Calculated properties

r²SCAN shifted to the HSE06 gap run on Bi₂O₃ (space group Pbcn, no. 60) finished: refractive index na at 589 nm = 2.47, index of refraction along b at a wavelength of 589 nm = 2.31, refractive index along the c axis at 589 nm = 2.45; vs observed: Bi2O3 (P21/c): refractive index 2.45 (at 589 nm); Bi2O3 (cubic): refractive index 2.42 (at 589 nm)
r²SCAN+rVV10 shifted to the HSE06 gap run on NaLiHfBr6 (space group P-31c) finished: ordinary refractive index at 589 nm = 1.98, refractive index along the c axis at 589 nm = 1.97
r²SCAN+U shifted to the HSE06 gap run on Ti₃LiO₆ (space group Cm, no. 8) finished: refractive index for 589 nm light polarised at an angle of 23° to the a-axis = 2.14, n at 589 nm along the indicatrix axis 20° from the crystallographic c axis = 2.42, index of refraction along b at a wavelength of 589 nm = 2.59
r²SCAN+U+rVV10 shifted to the HSE06 gap run on V₂OF₇ (space group Cm, no. 8) finished: refractive index for 589 nm light polarised at an angle of 13° to the a-axis = 1.56, n at 589 nm along the indicatrix axis 33° from the crystallographic c axis = 1.69, index of refraction along b at a wavelength of 589 nm = 1.70
r²SCAN+U shifted to the HSE06 gap run on sarcopside-type Co₃P₂O₈ finished: refractive index for 589 nm light polarised at an angle of 41° to the a-axis = 1.73, n at 589 nm along the indicatrix axis 40° from the crystallographic c axis = 1.78, index of refraction along b at a wavelength of 589 nm = 1.78
r²SCAN shifted to the HSE06 gap run on TiLiNaN₂ (space group C2/m, no. 12) finished: refractive index for 589 nm light polarised at an angle of 4° to the a-axis = 2.24, refractive index (589 nm, nearly ⊥ ab plane) = 2.42, index of refraction along b at a wavelength of 589 nm = 2.51
r²SCAN+rVV10 shifted to the HSE06 gap run on PbKAsCl₆ (space group P312, no. 149) finished: ordinary refractive index at 589 nm = 2.06, refractive index along the c axis at 589 nm = 2.01
r²SCAN+rVV10 shifted to the HSE06 gap run on C₉H₁₄O₃ (space group P1̄, no. 2) finished: n at 589 nm along the indicatrix axis 36° from the crystallographic c axis = 1.61, 589 nm refractive index along an indicatrix axis inclined at 29° to b = 1.66, n at 589 nm along the indicatrix axis 57° from the crystallographic c axis = 1.77
r²SCAN shifted to the HSE06 gap run on KNa₃Se₂O₆ (space group P3̄, no. 147) finished: ordinary refractive index at 589 nm = 1.72, refractive index along the c axis at 589 nm = 1.60
r²SCAN+U shifted to the HSE06 gap run on Mn₂LiNa₃O₆ (space group C2/m, no. 12) finished: index of refraction at 589 nm for light polarized perpendicular to the ab-plane = 2.05, index of refraction along b at a wavelength of 589 nm = 2.27, refractive index na at 589 nm = 2.28
r²SCAN shifted to the HSE06 gap run on Cd₃Ca₂O₅ (space group C2/m, no. 12) finished: index of refraction at 589 nm approximately perpendicular to the bc-plane = 2.14, index of refraction along b at a wavelength of 589 nm = 2.15, n at 589 nm along the indicatrix axis 4° from the crystallographic c axis = 2.15
r²SCAN shifted to the HSE06 gap run on PuCaO₂Br (space group P2₁/m, no. 11) finished: refractive index for 589 nm light polarised at an angle of 44° to the a-axis = 1.93, n at 589 nm along the indicatrix axis 30° from the crystallographic c axis = 2.01, index of refraction along b at a wavelength of 589 nm = 2.12
r²SCAN shifted to the HSE06 gap run on low-temperature lawsonite CaAl₂Si₂O₇(OH)₂·H₂O (space group Pna2₁, no. 33) finished: refractive index na at 589 nm = 1.67, index of refraction along b at a wavelength of 589 nm = 1.65, refractive index along the c axis at 589 nm = 1.64
r²SCAN shifted to the HSE06 gap+SOC run on Li2YBiTe4 (space group P2/m) finished: index of refraction along b at a wavelength of 589 nm = 4.18, refractive index for 589 nm light polarised at an angle of 9° to the a-axis = 4.20, refractive index (589 nm, nearly ⊥ ab plane) = 4.79
r²SCAN+rVV10 shifted to the HSE06 gap run on C₃₈H₃₂F₂N₂Si₂ (space group P1̄, no. 2) finished: refractive index for 589 nm light polarised at an angle of 22° to the a-axis = 1.73, n at 589 nm along the indicatrix axis 18° from the crystallographic c axis = 1.87, 589 nm refractive index along an indicatrix axis inclined at 25° to b = 2.19
r²SCAN+rVV10 shifted to the HSE06 gap run on AgRbSbCl₆ (space group P312, no. 149) finished: ordinary refractive index at 589 nm = 1.97, refractive index along the c axis at 589 nm = 1.85
r²SCAN+rVV10 shifted to the HSE06 gap run on HgLiKTe₂ (space group I4̄m2, no. 119) finished: ordinary refractive index at 589 nm = 3.17, refractive index along the c axis at 589 nm = 3.15
r²SCAN+rVV10 shifted to the HSE06 gap run on Hg₃AsSe₄I (space group P6₃mc, no. 186) finished: ordinary refractive index at 589 nm = 3.73, refractive index along the c axis at 589 nm = 2.96
r²SCAN+rVV10 shifted to the HSE06 gap run on ThCu₂AgCl₈ (space group P1̄, no. 2) finished: n at 589 nm along the indicatrix axis 48° from the crystallographic c axis = 1.77, 589 nm refractive index along an indicatrix axis inclined at 53° to b = 1.79, n at 589 nm along the indicatrix axis 44° from the crystallographic c axis = 1.94
r²SCAN+rVV10 shifted to the HSE06 gap run on CuFrS (space group Cmcm, no. 63) finished: refractive index na at 589 nm = 1.93, index of refraction along b at a wavelength of 589 nm = 2.11, refractive index along the c axis at 589 nm = 2.47
r²SCAN shifted to the HSE06 gap run on PuNpLa₂N₆ (space group P2₁/c, no. 14) finished: n at 589 nm along the indicatrix axis 48° from the crystallographic c axis = 3.26, index of refraction along b at a wavelength of 589 nm = 3.33, refractive index for 589 nm light polarised at an angle of 14° to the a-axis = 3.51
r²SCAN shifted to the HSE06 gap run on clinopyroxene MgCaGe₂O₆ finished: n at 589 nm along the indicatrix axis 22° from the crystallographic c axis = 1.75, index of refraction along b at a wavelength of 589 nm = 1.77, refractive index for 589 nm light polarised at an angle of 37° to the a-axis = 1.80
r²SCAN+U shifted to the HSE06 gap run on CsMnO2 (space group C2/c) finished: index of refraction along b at a wavelength of 589 nm = 1.64, refractive index at 589 nm normal to the bc plane = 1.81, refractive index along the c axis at 589 nm = 1.93
r²SCAN+U shifted to the HSE06 gap run on Mn3TiSb2(PO4)6 (space group P1) finished: 589 nm refractive index along an indicatrix axis inclined at 42° to b = 1.91, index of refraction at 589 nm approximately perpendicular to the bc-plane = 1.95, n at 589 nm along the indicatrix axis 43° from the crystallographic c axis = 2.46